Calculated properties

amorphous InGaZnO4 bearing 6.9 OH groups per square nanometer, N atom (bonded to 2 C and Hf; one of 2 alike) of intact adsorbed HfCp(NMe2)3, coverage 0.86 × 10¹⁴ cm⁻²
functional: r2SCAN on r2SCAN+rVV10 geometries
remark: one small patch, and a learned potential made the glass; the surface is metastable, as it has a lower form
Bader charge of N (ground state): -1.27 e
Bader charge of N (with the core hole, counting its charge): -1.19 e
adsorbate's gain of Bader electrons with the core hole (which overstates the charge transfer): 0.15
range of the initial-state N 1s shifts over the like atoms (highest less lowest): 0.14 eV

O(2×2)/Ru(0001) surface with hcp-site O at 1/4 ML coverage, N atom (bonded to 2 H and C, and to Ru of the surface; donating 2 H bonds to O) of intact adsorbed tBuNH2, coverage 0.99 × 10¹⁴ cm⁻²
functional: r2SCAN on r2SCAN+rVV10 geometries
Bader charge of N (ground state): -1.17 e
Bader charge of N (with the core hole, counting its charge): -1.26 e
adsorbate's gain of Bader electrons with the core hole (which overstates the charge transfer): 0.37

β-Si3N4(0001) surface with 6.0 NH2 and 6.0 NH groups per nm², surface N atom (bonded to 2 H and 2 Si; donating 2 H bonds to N; 1.4 Å below the adsorbate-free surface's top heavy atom) beside the adsorbed product of the step N-MoF5* + NH3 → N-MoF4(NH2)* + HF (earlier: MoF6 binds at N-H and loses F as HF), coverage 0.67 × 10¹⁴ cm⁻²
functional: r2SCAN on r2SCAN+rVV10 geometries
remark: the product may have lower forms
Bader charge of N (ground state): -1.82 e
Bader charge of N (with the core hole, counting its charge): -1.54 e

OH-terminated m-HfO2(-111) (terminal OH: 2.3 nm⁻², bridging OH: 2.3 nm⁻²), N atom (in C8H20HfN2; bonded to 2 C and Hf, and to Hf of the surface) of the adsorbed product of the step O-H* + O-Hf(NEt2)3* → (O)2Hf(NEt2)2* + HNEt2 (earlier: Hf(NEt2)4 binds at O-H and loses NEt2 as HNEt2), coverage 0.76 × 10¹⁴ cm⁻²
functional: r2SCAN on r2SCAN+rVV10 geometries
remark: the product may have lower forms
Bader charge of N (ground state): -1.28 e
Bader charge of N (with the core hole, counting its charge): -1.20 e
adsorbate's gain of Bader electrons with the core hole (which overstates the charge transfer): 0.25

hydroxylated (-111) face of monoclinic-phase ZrO2 bearing 4.5 bridging OH groups per square nanometer, N atom (in C9H24N3Zr; bonded to 2 C and Zr) of the adsorbed product of the step O-H* + Zr(NEtMe)4 → O-Zr(NEtMe)3* + HNEtMe, coverage 0.75 × 10¹⁴ cm⁻²
functional: r2SCAN on r2SCAN+rVV10 geometries
remark: the product may have lower forms
Bader charge of N (ground state): -1.30 e
Bader charge of N (with the core hole, counting its charge): -1.22 e
adsorbate's gain of Bader electrons with the core hole (which overstates the charge transfer): 0.21

wurtzite aluminum nitride (P63mc), Ti-for-Al substitution, charge +1, atom: N with 3 Al at 1.91 to 1.93 Å and 1 Ti at 1.92 Å, 1.9 Å from the defect
functional: r²SCAN
Bader charge of N (ground state): -2.12 e
change in the Bader charge of N (from the perfect crystal): 0.28 e

4H-silicon carbide, complex of a P-for-C substitution and N in an interstitial position, 4H polytype, charge 0, on the C site with 4 Si at 1.88 to 1.90 Å, atom: N with 1 C at 1.44 Å and 3 Si at 1.65 to 2.06 Å, part of the defect
functional: r²SCAN
Bader charge of N (ground state): -1.88 e

copper dialuminide (I4/mcm), N_i–N_i defect pair, theta-phase structure, 96 sites per supercell, 2.69 Å from each other, 2 bridging host atoms, both N atoms 4-fold coordinated by aluminum
functional: r²SCAN
remark: leaves out electrons at density maxima between the atoms
Bader charge of N: -2.36 e

orthorhombic Hf0.5Zr0.5O2 between TiN(111) electrodes with 5.6 more O per nm², N atom (bonded to 5 Ti at 1.98 to 2.29 Å; 1.9 Å from the defect's centre; 0.7 Å into the electrode from the electrode's outer plane that the polarization points towards) at interstitial H (2.6 Å into the electrode from the electrode's outer plane that the polarization points towards) in a stack
functional: r²SCAN
remark: one small model of the interface; the oxide has a head-to-head domain wall
Bader charge of N (ground state): -1.74 e

pristine GaN(10-10), surface N atom (bonded to H and 3 Ga; level with the adsorbate-free surface's top heavy atom) beside reacted MeOH (split into CH3O (on Ga) and H (on N)), coverage 1.01 × 10¹⁴ cm⁻²
functional: r2SCAN on r2SCAN+rVV10 geometries
remark: other products may be lower
Bader charge of N (ground state): -1.51 e
Bader charge of N (with the core hole, counting its charge): -1.33 e

uncovered (111) face of CoSi2 with a terminal silicon–cobalt–silicon trilayer, N atom (in C6H18N3Si; bonded to 2 C and Si) of reacted SiH(NMe2)3 (split into C6H18N3Si (on Co and Si) and H (on Co)), coverage 0.91 × 10¹⁴ cm⁻²
functional: r2SCAN on r2SCAN+rVV10 geometries
remark: other products may be lower
Bader charge of N (ground state): -1.55 e

single N atom inserted into amorphous TaN, in one cell, at the most stable site, with nearby atoms Ta 2.14, Ta 2.18, Ta 2.18, Ta 2.21, Ta 2.22, Ta 2.39 Å away
functional: r²SCAN
remark: a learned potential made the glass
Bader charge of N: -1.74 e
rough partial volume of N: 4.9 Å³
largest displacement of a host atom (one of N): 0.19 Å